Simulation summary

amorphous mixed oxide of indium, gallium and zinc in the atomic proportions 1:3:6, O atom (neighbours Ga at 1.91 Å (which has 4 O), Zn at 1.92 Å (3 O), Zn at 2.07 Å (4 O), Zn at 2.39 Å (5 O); 2.42 Å from the defect) at an O vacancy holding one H (charge +1; as H on metal; the missing O was bonded to 1 Ga and 3 Zn; nearest metals Ga at 1.7 Å, Zn at 2.0 Å, Zn at 2.1 Å, Zn at 2.6 Å and Zn at 3.4 Å); r²SCAN ΔSCF (remark: not checked against measurements; a learned potential made the glass; without the cell's charged background, about 0.2 eV higher per unit of positive charge); core-electron binding energy shift ΔCEBE of O 1s from the O mean in the defect-free film: 0.09 eV
4H-SiC(000-1), with one H on each top C atom, after adsorbing 4.1 HCl per nm², 0.98 nm² cell; RPBE//r²SCAN+rVV10 (remark: a rebuilt layer, which a real surface needn't reach; on the hexagonally stacked one of this polytype's two terraces; r2SCAN+rVV10 missed its lab check on level shifts); vacuum level shift relative to the unmodified surface, referenced to the electrostatic potential deep in the slab: 1.34 eV
wurtzite AlN in P63mc, defect pair of gallium on the aluminum site and a vacancy on the nitrogen sublattice, charge -2, spin 1/2, about Cs symmetry, nucleus: Ga with 3 N at 2.03 to 2.06 Å, part of the defect, 2.75 Å from the atom with the most spin; DD-PBE0 on HSE06 geometries; e²qQ/h for ⁶⁹Ga: -33.6 MHz; Voronoi spin population of the atom: 0.053 electrons
Si dangling bond bonded to two O atoms and one Si atom near the interface between SiO2 and Si(110), 1.4 Å into the amorphous SiO2 from interface 1, total charge 0, reaction: among the atoms of Si• + H2S, a step that breaks S-H and forms Si-H; LC-ωPBE (remark: one path at one site in one model; the reactants have a lower arrangement; the products have a lower arrangement; not checked against measurements); reaction energy: -0.25 eV
amorphous mixed oxide of indium, gallium and zinc in the atomic proportions 2:1:1, O atom (bonded to 1 In, 1 Ga and 1 Zn; 3.14 Å from the defect) at interstitial H (charge -1; as H on metal; nearest metals In at 1.8 Å, In at 2.7 Å, Zn at 2.8 Å, Zn at 2.9 Å and Zn at 3.5 Å); DFT-r2SCAN (remark: such values missed their lab check; a learned potential made the glass; usually not the lowest form at this charge; the sign means little, as η is near 1); ¹⁷O NMR quadrupolar coupling parameter C_Q: -5.13 MHz; electric field gradient asymmetry parameter: 0.94
Ni in Fm-3m, B trapped at a vacancy, ferromagnetic, B next to 8 Ni; r²SCAN on rescaled RPBE geometries (remark: not checked against measurements; this functional tends to overestimate metals' moments); interstitial B–vacancy binding energy without zero-point correction (positive = attractive): 1.10 eV; B–vacancy binding energy (relative to interstitial B, positive for attraction, including RPBE zero-point energy): 1.17 eV
F-43m AlAs containing 6.8×10²⁰ cm⁻³ of Be_Al defects (3.12% of Al sites), periodic dopants in the neutral charge state, lattice vectors of the r2SCAN-relaxed undoped host, spin-orbit effects omitted; LAK on r²SCAN geometries (remark: not checked against measurements); zone-folding-corrected Fermi velocity ratio vF(doped)/vF(undoped band): 1; spectral weight retained by the unfolded band at EF: 97 %; Be band character at EF: 1.3 %; replaced-atom character of the undoped band at the Fermi surface: 0.6 %
the aqueous cleavage of the Hf-N bond of HfF3-NH2 (a cluster model of the oxidised surface of a nitride of Hf) by HF, 3 further explicit waters, etchant at 1 mol/L, a path on which the metal first binds the new group; PBE0-D3(BJ)/SMD//B3LYP-D4 (remark: this method missed its lab check; the metal has fewer neighbors than in many solids, so may react far more easily than its film; the metal may hold too few waters; ωB97M-V's barriers on metals are below measured ones); ΔG‡ at 25 °C (maximum rise in G from the reactants or any prior minimum): 52.6 kJ mol⁻¹; log10 of the pseudo-first-order Eyring rate constant per bond in s⁻¹ at 25 °C and 1 mol/L etchant: 3.6